## B2 AuZn (space group Pm-3m)
vdW-DF-cx results
density of electronic states g(E) within roughly 0.2 eV on either side of the Fermi level: 0.228 states/eV per atom
mean magnitude of the group velocity on the Fermi surface: 15.09 10⁵ m/s

## cubic BaZrO3 (space group Pm-3m)
PET-OMAD-S (machine-learned potential) results
min. optical phonon freq. at Γ (imag. as negative): 89.72 cm⁻¹